Calculated properties

Task: estimate the optB86b-vdW result for the Cu(i)^{×} defect in marcasite-type iron diselenide [Pnnm] (in the iron-rich limit, using a cell of 24 atoms) (remark: doubtful: it includes the strain energy of another functional's geometry).
Answer: formation energy 2.0 eV

Q: What does PBE give for the V(S)^{×} defect in a sheet of germanium(II) sulfide (supercell size: 32 atoms) (remark: doubtful)?
A: The electron affinity is 3.8 eV.